First-principles data

HISS gives AgPd2Te4 [I4_1/amd, #141] a N(E) within ~0.4 eV of EF of 0.435 states/eV per atom.
r2SCAN meta-GGA gives the (110) surface plane of CoTe2 (cobalt ditelluride) [C2/m, #12] (10.0 Å film) a N(E) within ~0.2 eV of EF of 0.545 states/eV per atom.
DFT (PBEsol) gives the (11-20) surface plane of Fe2Ni5 [R-3m, #166] (6.1 Å film) a surface energy γ of 2.68 J m⁻².
sX-LDA predicts that a (100) film of Ba2OHI (about 12 Å thick (on the ordered crystal's own axes)) has an electron affinity (EA) of 1.49 eV.
MACE-MPA-0 (machine-learned potential) gives neutral Al on the Ru site (Al_Ru) in Al3Ni2Ru [P-3m1, #164] (36-atom cell, from the pure elements) a ΔEf of 1.48 eV.
DFT (PBEsol) predicts that AsFrZn [P-6m2, #187] has a N(E) within ~0.4 eV of EF of 0.074 states/eV per atom.
r2SCAN+rVV10 predicts that B2NiTi2 [P4/mbm, #127] has a N(E) within ~0.4 eV of EF of 0.546 states/eV per atom.
DFT (PBEsol) predicts that the (100) surface plane of AuCu3 [I4/mmm, #139] (5.6 Å film) (remark: doubtful) has a N(E) within ~0.2 eV of EF of 0.310 states/eV per atom.
HSE06 hybrid DFT predicts that Ca12EuSr [R-3, #148] has a N(E) within ~0.4 eV of EF of 1.030 states/eV per atom, a spin polarization P close to the Fermi level of 8.36 % and a largest local spin magnetic moment μ_spin of 7.334 μ_B.
r2SCAN meta-GGA gives Ca3Mg2In2 [Immm] a lattice parameter a of 3.805 Å, a cell parameter along the b axis of 5.039 Å, a lattice constant c of 21.19 Å, a density of 3.257 g/cc, an average nearest-neighbor distance ⟨dNN⟩ of 3.131 Å and a minimum nearest-neighbour distance of 2.928 Å.
HSE06 hybrid DFT gives Au8Ni [I4/mmm, #139] a N(E) within ~0.2 eV of EF of 0.255 states/eV per atom.
r2SCAN meta-GGA gives the (010) surface plane of Ag5MgPd6 [Cmmm, #65] (12.0 Å film) (remark: doubtful) a N(E) within ~0.2 eV of EF of 0.354 states/eV per atom.
r2SCAN+SOC predicts that a neutral Hf vacancy (V_Hf) in Al2CuHf [P4/mmm, #123] (32-atom cell) has a N(E) within ~0.4 eV of EF of 0.389 states/eV per atom.
HISS gives the (100) surface plane of Fe8Pt [I4/mmm, #139] (8.6 Å film) a magnetic moment per atom of 2.73 μB per atom.
SOGGA predicts that the (11-20) surface plane of Cd3HgS5Zn [R3m, #160] (6.1 Å film) (remark: doubtful: it includes the strain energy of another functional's geometry) has a surface energy γ of 0.40 J m⁻².
r2SCAN meta-GGA predicts that a (010) film of Mn2GeO4 (about 14 Å thick, with Mg for the outermost Mn) has an E_vac − E_VBM of 4.19 eV.